Simulation summary

crystal  space group  system  functional  remark  result
alpha-cristobalite silica (001) surface  P4<sub>1</sub>2<sub>1</sub>2, tetragonal  6.9 Å thick layer  DFT (LDA)  -  nearest-neighbor distance averaged over all atoms 1.584 Å; slab thickness between the outermost nuclei 5.656 Å; minimum nearest-neighbour distance 1.522 Å
NbSn3S8  P-3m1  sheet, 2 layers  PBE+D3(BJ)  doubtful: the cells may differ in a second way, such as a distortion that only some of them made, so their differences needn't come from the stated change  nearest-neighbor distance averaged over all atoms 2.499 Å; thickness t measured between outermost atomic centres 8.786 Å; average interlayer spacing 5.749 Å
SnMgO2  P4/nmm  (100) surface, 9.3 Å film  DFT-PBE  -  nearest-neighbor distance averaged over all atoms 2.059 Å; slab thickness between the outermost nuclei 9.283 Å; minimum nearest-neighbour distance 1.886 Å
orthorhombic SrSnO3  Pnma  (100) surface, 8.7 Å film  DFT-PBE  -  nearest-neighbor distance averaged over all atoms 2.131 Å; slab thickness between the outermost nuclei 7.931 Å; minimum nearest-neighbour distance 1.967 Å
triclinic PdBiSb (001) surface  P-1, triclinic  19.0 Å thick layer  DFT-PBE  -  nearest-neighbor distance averaged over all atoms 2.790 Å; slab thickness between the outermost nuclei 17.01 Å; minimum nearest-neighbour distance 2.719 Å
hexagonal chromium phosphide (11-20) surface  P6<sub>3</sub>/mmc, hexagonal  4.5 Å thick layer  DFT (LDA)  doubtful  nearest-neighbor distance averaged over all atoms 2.195 Å; slab thickness between the outermost nuclei 3.138 Å; minimum nearest-neighbour distance 2.170 Å
MnP-type platinum monogermanide (100) surface  -  8.6 Å thick layer  DFT (LDA)  -  nearest-neighbor distance averaged over all atoms 2.454 Å; slab thickness between the outermost nuclei 7.614 Å; minimum nearest-neighbour distance 2.420 Å
monoclinic In<sub>2</sub>Ga<sub>2</sub>As<sub>3</sub>Sb (010) surface  Cm, monoclinic  8.5 Å thick layer  DFT-PBEsol  -  nearest-neighbor distance averaged over all atoms 2.525 Å; slab thickness between the outermost nuclei 7.428 Å; minimum nearest-neighbour distance 2.442 Å
ZrTi5N6  C2/m  (100) surface, 6.5 Å film  DFT-PBE  -  nearest-neighbor distance averaged over all atoms 2.101 Å; slab thickness between the outermost nuclei 4.556 Å; minimum nearest-neighbour distance 2.035 Å
2H-aluminum nitride (11-20) surface  -  9.4 Å thick layer  DFT-PBE  -  nearest-neighbor distance averaged over all atoms 1.852 Å; slab thickness between the outermost nuclei 7.802 Å; minimum nearest-neighbour distance 1.796 Å
rhombohedral TiTaC<sub>2</sub> (11-20) surface  R-3m, rhombohedral  7.7 Å thick layer  DFT-PBEsol  -  nearest-neighbor distance averaged over all atoms 2.112 Å; slab thickness between the outermost nuclei 6.169 Å; minimum nearest-neighbour distance 2.036 Å
monoclinic Al<sub>4</sub>As<sub>3</sub>F<sub>3</sub> (010) surface  Cm, monoclinic  7.9 Å thick layer  DFT-PBE  -  nearest-neighbor distance averaged over all atoms 2.058 Å; slab thickness between the outermost nuclei 7.006 Å; minimum nearest-neighbour distance 1.717 Å
wurtzite cadmium selenide (10-10) surface  -  7.6 Å thick layer  DFT-PBE  -  nearest-neighbor distance averaged over all atoms 2.611 Å; slab thickness between the outermost nuclei 5.624 Å; minimum nearest-neighbour distance 2.568 Å
trigonal Al<sub>3</sub>N<sub>2</sub>As (11-20) surface  P3m1, trigonal  8.2 Å thick layer  DFT-PBEsol  -  nearest-neighbor distance averaged over all atoms 1.966 Å; slab thickness between the outermost nuclei 8.366 Å; minimum nearest-neighbour distance 1.810 Å
orthorhombic CoNiAlAs (010) surface  Pmc2<sub>1</sub>, orthorhombic  17.1 Å thick layer  DFT (LDA)  -  nearest-neighbor distance averaged over all atoms 2.294 Å; slab thickness between the outermost nuclei 15.88 Å; minimum nearest-neighbour distance 2.229 Å
B2 W<sub>0.5</sub>Mo<sub>0.5</sub> (110) surface  -  13.3 Å thick layer  DFT (r2SCAN)  -  nearest-neighbor distance averaged over all atoms 2.686 Å; slab thickness between the outermost nuclei 11.05 Å; minimum nearest-neighbour distance 2.647 Å